Simulation summary

With r²SCAN on r²SCAN+rVV10 geometries, we obtain for a freestanding (211)-oriented antipolar Pbca HfO2 thin film with a thickness of 5 cation layers (indexed on a 10.0 × 5.2 × 5.0 Å cell, with 8 H2O taken up on each face per 89 Å² cell) (remark: not checked against measurements; some molecules are loosely bound and turn easily; sensitive to the arrangement of H) an absolute vacuum-level difference between the two surfaces of 0.01 eV.

Calculations on a Si atom (bonded to 3 C and Cl) of intact adsorbed SiMe3Cl on pristine Ir(111) (coverage 0.98 per nm²) with RPBE ΔSCF on r²SCAN+rVV10 geometries (remark: not checked against measurements; at best metastable, as a reacted form is lower) yield a Si 2p3/2 XPS chemical shift vs. Si bonded to 3 C and Cl in TMCS vapor with the work function of the adsorbate-free surface added of -0.53 eV.

With transition-state theory on rev-vdW-DF2//r²SCAN+rVV10, we obtain for bis(acetylacetonato)dicarbonylruthenium adsorbed on methylated a-SiO2 (SiOCH model) with 2.8 Si-CH3 and 1.4 OH per nm² (1.45 nm² cell, gas at 10 Pa) (remark: not checked against measurements; one patch of a glass that a learned potential made; the slab may have a lower form) a base-10 logarithm of the equilibrium fractional coverage of the intact adsorbate at 250 °C, without reactions of -7.4.

Calculations on the reaction Co(CO)3(NO) → Co(CO)3* + NO* on bare Cu(111) surface (0.88 nm² cell, gas at 10 Pa) with transition-state theory on rev-vdW-DF2//r²SCAN+rVV10 (remark: this method missed its lab check on sticking probabilities; a structure isn't fully relaxed; the product can fall back, so it assumes a further step that takes 1 s; with estimated vibrations) yield a log10 of the net rate per site in s⁻¹ at 150 °C, ignoring competing reactions of -4.1, a log10 of the net rate per site in s⁻¹ at 250 °C, ignoring competing reactions of -5.8, a log10 of the net rate per site in s⁻¹ at 350 °C, ignoring competing reactions of -7.0 and a log10 of the net rate per site in s⁻¹ at 450 °C, ignoring competing reactions of -7.7.

Calculations on a Ga atom (bonded to 4 O at 1.84 to 1.90 Å) in amorphous oxide with a metal composition of In:Ga:Zn = 1:3:2 (defect-free, quenched sample 1) with r²SCAN with semicore states (remark: such values missed their lab check; a learned potential made the glass) yield a ⁷¹Ga NMR quadrupolar coupling parameter C_Q of 13.1 MHz.

Calculations on the H-decorated O dangling bond at an Hf–O–Hf site near the interface of monolayer WSe2 capped with amorphous HfO2 (1.6 Å into the amorphous HfO2 from interface 1) with HISS (remark: one site in one model; a lower structure may be missing; not checked against measurements) yield an energy gain on capture of a free H atom (positive if bound) without change of the charge state 0 of 5.18 eV, a binding energy (positive if bound) relative to a free H atom (Fermi level at the VBM of monolayer WSe2) of 4.33 eV, a binding energy (positive if bound) relative to a free H atom (Fermi level at mid-gap of monolayer WSe2) of 3.42 eV and a binding energy (positive if bound) relative to a free H atom (Fermi level at the CBM of monolayer WSe2) of 2.51 eV.

With optB88-vdW//rev-vdW-DF2, we obtain for atomic O coadsorbed with Cp on Mo(110) (Cp preadsorbed at 2.3 per nm²) (1.75 nm² cell) (remark: the same calculation in rev-vdW-DF2 missed its lab check on clean surfaces) a ΔE_form (ref. H2O(g) and H2(g)) of -1.99 eV.

Calculations on one Mg-for-Si substitution 4.5 Å deep in CoSi2(111) with Si termination with BEEF-vdW on rescaled rev-vdW-DF2 geometries (remark: the same calculation in rev-vdW-DF2 missed its lab check on pure metals; the thin clean slab is slightly more stable with its upper planes slid) yield a Mg-for-Si substitution energy vs. solid magnesium and silicon of 1.22 eV and a segregation energy ΔE_seg referenced to a like site 6.1 Å beneath the surface (negative values favour this site) of 0.01 eV.

Calculations on a Ga atom (neighbours O at 1.83, 1.83, 1.84 and 1.86 Å; nearest metal Zn at 3.20 Å) in amorphous oxide with a metal composition of In:Ga:Zn = 5:1:3 (defect-free, quenched sample 2) with DFT (r2SCAN) (remark: not checked against measurements; a learned potential made the glass) yield an initial-state ΔBE(Ga 1s) vs. the Ga mean in the defect-free film of -0.54 eV.

Calculations on a vacancy of Ga next to interstitial H in zinc-blende GaAs (F-43m) (charge -1, spin 1/2, about Cs symmetry, nucleus: As with 4 Ga at 2.45 to 2.47 Å, 4.15 Å from the atom with the most spin, mean of 2 alike) with PBEsol on HSE06 geometries (remark: probably depends on the cell's size) yield a site spin magnetisation (Voronoi-cell integration) of 0.021 electrons.

Calculations on polar o-ZrO2 with 3.12% of the cations replaced by Ca and 1.56% of the O sites left vacant as compensation ((001) film at 0% biaxial strain, one quasi-random Zr31CaO63 cell, single domain, axis 1 the long one and 3 along the polarization as counted from fluorite) with DFT-PBEsol (remark: not checked against measurements) yield an elastic constant C44 of 77 GPa, an elastic constant C55 of 76 GPa and an elastic constant C66 of 108 GPa.

Calculations on C-site F in 4H-SiC (on the hexagonal site of C, net spin 1 μB at charge 0 and 0 μB at charge -1, in a metastable form at charge 0) with DFT (r2SCAN) (remark: such barriers missed their lab check, and real ones can be far lower) yield a classical electron capture barrier at charge 0 from the configuration coordinate diagram of 0.06 eV and a Marcus electron-capture barrier, q = 0 of 0.07 eV.

With optB88-vdW//r²SCAN+rVV10, we obtain for the reaction O-H* + RuCp2 → O-Ru(C5H5)* + CpH (RuCp2 = bis(cyclopentadienyl)ruthenium) on hydroxylated m-ZrO2(-111) with 4.5 × 10¹⁴ bridging OH/cm² (1.33 nm² cell) (remark: r2SCAN+rVV10 missed its lab check on barriers) an activation barrier from the adsorbed state of 1.84 eV and a TS energy relative to separated reactants of 0.93 eV.

With PBE0-D3(BJ)//ωB97X-D3(BJ), we obtain for the reactant complex of the gas-phase protolysis Al(N(CH3)2)3 + HCOOH → Al(N(CH3)2)2(HCOO) + HN(CH3)2 (singlet) (remark: not checked against measurements) a relative enthalpy at 298 K (vs. separated reactants) of -29.1 kJ mol⁻¹.

With rev-vdW-DF2, we obtain for the surface reaction CH3I(a) → CH3(a) + I(a) on the N termination of ε-TaN(10-11) (remark: this method missed its lab check) a reaction barrier measured from the adsorbed reactant of 0.47 eV and an ETS − E(gas-phase reactant) of -1.03 eV.

With ωB97M-V//ωB97X-D3(BJ), we obtain for the gas-phase dissociation AlCl3(NCMe)⁺ → AlCl2(NCMe)⁺ + Cl (NCMe: acetonitrile) (remark: not checked against measurements) a dissociation energy D_0 of 1.10 eV.